Simulation summary

GGA-PBEsol run on tetragonal CuRh₄Fe₃ (P4/mmm, no. 123) finished: unit cell dimension a = 4.182 Å, c lattice constant = 5.896 Å